Within PBE0-D3(BJ)//ωB97X-D3(BJ), the gas-phase dissociative ionization e⁻ + Ta(NtBu)(NEt2) → Ta(NEt2) + NtBu⁺ (rearranged) + 2 e⁻ (remark: not checked against measurements) is found to have a 0 K thermochemical threshold energy of 11.77 eV.
the gas-phase dissociative ionization e⁻ + Ta(SiMe3)F4 → Ta(SiMe3)F3⁺ + F + 2 e⁻ was studied in ωB97M-V//ωB97X-D3(BJ) (remark: not checked against measurements), where its 0 K thermochemical threshold energy equals 12.69 eV.
the gas-phase ion-pair formation e⁻ + SnCl3(OSiH3) → SnCl3⁻ + SiH3O⁺ (rearranged) + e⁻ was studied in PBE0-D3(BJ)//ωB97X-D3(BJ) (remark: not checked against measurements), where its 0 K thermochemical threshold energy equals 5.89 eV.
Within B2GP-PLYP-D3(BJ)//ωB97X-D3(BJ), the gas-phase dissociative electron attachment e⁻ + Mo(NtBu)(OH)2 → Mo(OH)2⁻ + NtBu (remark: not checked against measurements; a ground state's spin is unsure; spin-contaminated) is found to have a 0 K thermochemical threshold energy of 4.52 eV.
the gas-phase ion-pair formation e⁻ + SiF2(NH2)2 → SiF2(NH2)⁺ + NH2⁻ + e⁻ was studied in r2SCAN-D4//ωB97X-D3(BJ) (remark: not checked against measurements), where its 0 K thermochemical threshold energy equals 11.87 eV.
the gas-phase electron-impact dissociative ionization e + NiHF → NiF⁺ + H + 2e was studied in CCSD(T)//ωB97X-D3(BJ) (remark: not checked against measurements), where its 0 K thermochemical threshold energy equals 12.01 eV.
Within PBE0-D3(BJ)//ωB97X-D3(BJ), the gas-phase dissociative electron attachment e⁻ + SnH2(vinyl) → SnH(vinyl) + H⁻ (remark: not checked against measurements) is found to have a 0 K thermochemical threshold energy of 1.34 eV.
the gas-phase dissociative electron attachment e⁻ + (COF)2 → OCFCO⁻ (as loosely held pieces) + F (parent molecule: oxalyl fluoride) was studied in r2SCAN-D4//ωB97X-D3(BJ) (remark: not checked against measurements), where its 0 K thermochemical threshold energy equals 2.98 eV.
the gas-phase ion-pair formation e⁻ + BH(NEtMe) → BH⁻ + NEtMe⁺ (rearranged) + e⁻ was studied in r2SCAN-D4//ωB97X-D3(BJ) (remark: not checked against measurements), where its 0 K thermochemical threshold energy equals 9.75 eV.
the gas-phase ion-pair formation e⁻ + AsPhCl2 → AsPhCl⁺ + Cl⁻ + e⁻ was studied in B2GP-PLYP-D3(BJ)//ωB97X-D3(BJ) (remark: not checked against measurements), where its 0 K thermochemical threshold energy equals 7.11 eV.
Within r2SCAN-D4//ωB97X-D3(BJ), the gas-phase dissociative ionization e⁻ + SeCl(OEt) → SeCl + OEt⁺ (rearranged) + 2 e⁻ (remark: not checked against measurements) is found to have a 0 K thermochemical threshold energy of 8.62 eV.
the gas-phase dissociative ionization e⁻ + SbFCl → SbF⁺ + Cl + 2 e⁻ was studied in B2GP-PLYP-D3(BJ)//ωB97X-D3(BJ) (remark: not checked against measurements), where its 0 K thermochemical threshold energy equals 11.85 eV.
the gas-phase dissociative ionization e⁻ + CuH → Cu + H⁺ + 2 e⁻ was studied in PBE0-D3(BJ)//ωB97X-D3(BJ) (remark: not checked against measurements), where its 0 K thermochemical threshold energy equals 16.19 eV.
the gas-phase electron-impact dissociative ionization e + TaH₄ → TaH₃⁺ + H + 2e was studied in CCSD(T)//ωB97X-D3(BJ) (remark: not checked against measurements), where its 0 K thermochemical threshold energy equals 10.76 eV.
Within PBE0-D3(BJ)//ωB97X-D3(BJ), the gas-phase dissociative electron attachment e⁻ + Mo(allyl)2 → Mo(allyl) + allyl⁻ (remark: not checked against measurements; a ground state's spin is unsure) is found to have a 0 K thermochemical threshold energy of 2.72 eV.
Within CCSD(T)//ωB97X-D3(BJ), the Cl⁻ + SiCl(OH₂)⁺ ion-pair channel of gas-phase SiCl₂(OH₂) under electron impact (remark: not checked against measurements) is found to have a 0 K thermochemical threshold energy of 7.13 eV.
the gas-phase ion-pair formation e⁻ + WSCl3 → WCl3⁺ + S⁻ + e⁻ was studied in PBE0-D3(BJ)//ωB97X-D3(BJ) (remark: not checked against measurements; a ground state's spin is unsure), where its 0 K thermochemical threshold energy equals 11.06 eV.
Within CCSD(T)//ωB97X-D3(BJ), the gas-phase dissociative ionization e⁻ + YEtCl2 → YEtCl⁺ (rearranged) + Cl + 2 e⁻ (remark: not checked against measurements) is found to have a 0 K thermochemical threshold energy of 11.30 eV.
Within r2SCAN-D4//ωB97X-D3(BJ), the gas-phase dissociative electron attachment e⁻ + TeCl(NEtMe) → Te(NEtMe)⁻ + Cl (remark: not checked against measurements) is found to have a 0 K thermochemical threshold energy of 1.17 eV.
the gas-phase ion-pair formation e⁻ + Hacnac → acnac⁺ (rearranged) + H⁻ + e⁻ (parent molecule: 4-methylamino-3-penten-2-one, acnac: the neutral radical of the 4-methylamino-3-penten-2-onato ligand) was studied in r2SCAN-D4//ωB97X-D3(BJ) (remark: not checked against measurements), where its 0 K thermochemical threshold energy equals 9.38 eV.
the gas-phase electron-impact dissociative ionization e + TaO₂I → TaO₂⁺ + I + 2e was studied in ωB97M-V//ωB97X-D3(BJ) (remark: not checked against measurements), where its 0 K thermochemical threshold energy equals 11.77 eV.
the gas-phase dissociative electron attachment e⁻ + MoO2ClBr → MoO2Cl⁻ + Br was studied in ωB97M-V//ωB97X-D3(BJ) (remark: not checked against measurements; a ground state's spin is unsure), where its 0 K thermochemical threshold energy equals 0.83 eV.
Within PBE0-D3(BJ)//ωB97X-D3(BJ), the gas-phase ion-pair formation e⁻ + W(O)Me → WO⁺ + CH3⁻ + e⁻ (remark: not checked against measurements) is found to have a 0 K thermochemical threshold energy of 10.73 eV.
Within r2SCAN-D4//ωB97X-D3(BJ), the gas-phase ion-pair formation e⁻ + Fe(C4H6) → Fe⁻ + 1,3-C4H6⁺ + e⁻ (ligand: butadiene) (remark: not checked against measurements) is found to have a 0 K thermochemical threshold energy of 9.74 eV.
the gas-phase dissociative electron attachment e⁻ + TaCl4(dmp) → TaCl3(dmp)⁻ + Cl (dmp: 3-dimethylaminopropyl) was studied in r2SCAN-D4//ωB97X-D3(BJ) (remark: not checked against measurements), where its 0 K thermochemical threshold energy equals 2.90 eV.
Within ωB97M-V//ωB97X-D3(BJ), the gas-phase dissociative ionization e⁻ + VMe4 → VMe3 + CH3⁺ + 2 e⁻ (remark: not checked against measurements) is found to have a 0 K thermochemical threshold energy of 11.88 eV.
Within B2GP-PLYP-D3(BJ)//ωB97X-D3(BJ), the electron-impact fragmentation of Os(OH)₃ gas into the positive ion Os(OH)₂⁺ and the negative ion OH⁻ (remark: not checked against measurements; includes a large, rough spin-orbit shift; a ground state's spin is unsure) is found to have a 0 K thermochemical threshold energy of 9.72 eV.
Within B2GP-PLYP-D3(BJ)//ωB97X-D3(BJ), the gas-phase dissociative ionization e⁻ + ZnCl2(OMe2) → ZnCl2⁺ + Me2O + 2 e⁻ (remark: not checked against measurements) is found to have a 0 K thermochemical threshold energy of 12.47 eV.
Within ωB97M-V//ωB97X-D3(BJ), the dissociative attachment process e + GeOBr₂ → O⁻ + GeBr₂ in the gas phase (remark: not checked against measurements; unsure, as CCSD(T) disagrees) is found to have a 0 K thermochemical threshold energy of 1.77 eV.
the dissociative attachment process e + MoOClI → I⁻ + MoOCl in the gas phase was studied in PBE0-D3(BJ)//ωB97X-D3(BJ) (remark: not checked against measurements), where its 0 K thermochemical threshold energy equals 0.13 eV.
the gas-phase dissociative ionization e⁻ + ZnMe(OMe) → Zn(OMe)⁺ + CH3 + 2 e⁻ was studied in r2SCAN-D4//ωB97X-D3(BJ) (remark: not checked against measurements), where its 0 K thermochemical threshold energy equals 11.50 eV.
the gas-phase dissociative ionization e⁻ + AlCl(NEtMe) → Al(NEtMe) + Cl⁺ + 2 e⁻ was studied in r2SCAN-D4//ωB97X-D3(BJ) (remark: not checked against measurements), where its 0 K thermochemical threshold energy equals 16.67 eV.